[r²SCAN] rubidium tetraperoxotantalate (I-42m) (remark: signs depend on the cell's orientation): r63^el = 0.38 pm/V, r41^el = 0.37 pm/V
[r²SCAN] AgZn2BO4 (I-42m) (remark: signs depend on the cell's orientation): r63^el = -1.38 pm/V, r41^el = -1.45 pm/V
[r2SCAN and r2SCAN+rVV10] NSe2 (P1) (remark: signs depend on the cell's orientation): r12^el = 10.8 pm/V, r22^el = 5.61 pm/V, r61^el = 6.25 pm/V, r32^el = 2.76 pm/V, r52^el = -2.02 pm/V, r63^el = -0.68 pm/V
[r2SCAN and r2SCAN+U] BaNiTeO6 (P312) (remark: signs depend on the cell's orientation): r41^el = 0.00 pm/V, r22^el = -1.76 pm/V
[r²SCAN] KZnBe3F9 (P-6c2) (remark: signs depend on the cell's orientation): r22^el = -0.07 pm/V
[r²SCAN] Zn2(BO3)(OH) (P21) (remark: signs depend on the cell's orientation): r32^el = -0.42 pm/V, r12^el = -0.15 pm/V, r43^el = -0.42 pm/V, r63^el = -0.37 pm/V, r22^el = 0.13 pm/V, r52^el = -0.38 pm/V
[r2SCAN and r2SCAN+rVV10] WMoS4 (Amm2) (remark: signs depend on the cell's orientation): r13^el = -0.30 pm/V, r51^el = -0.31 pm/V, r33^el = 0.20 pm/V, r23^el = 0.26 pm/V, r42^el = 0.10 pm/V
[r²SCAN] Cd2BeO3 (Cmc21) (remark: signs depend on the cell's orientation): r33^el = -2.80 pm/V, r13^el = 1.13 pm/V, r51^el = 1.10 pm/V, r23^el = 0.09 pm/V, r42^el = 0.09 pm/V
[r²SCAN] LaGaOS2 (Pca21) (remark: signs depend on the cell's orientation): r33^el = 1.04 pm/V, r42^el = -0.63 pm/V, r23^el = -0.62 pm/V, r13^el = -0.25 pm/V, r51^el = -0.24 pm/V
[r²SCAN] MgIn2GeN4 (I-42m) (remark: signs depend on the cell's orientation): r63^el = 0.08 pm/V, r41^el = 0.08 pm/V
[r²SCAN] Cu3TaSe2S2 (Cmm2) (remark: signs depend on the cell's orientation): r51^el = -0.95 pm/V, r13^el = -0.93 pm/V, r23^el = 0.71 pm/V, r33^el = 0.63 pm/V, r42^el = 0.71 pm/V
[r²SCAN] SrCaZn2F8 (I-4) (remark: signs depend on the cell's orientation): r63^el = 0.00 pm/V, r41^el = 0.00 pm/V, r51^el = 0.02 pm/V, r13^el = 0.02 pm/V